HSE06 predicts that Cu3MoS4 in Imm2, no. 44 (remark: doubtful) has a calculated band gap of 0.23 eV.
PBEsol predicts that ZnPb2S2Se in C2 has a Voigt–Reuss–Hill shear modulus of 23.81 GPa, a VRH Young's modulus of 61.85 GPa, a Poisson's ratio (Hill) of 0.299, a polycrystalline longitudinal sound velocity of 3.421 km/s and an aggregate shear-wave velocity V_S of 1.833 km/s.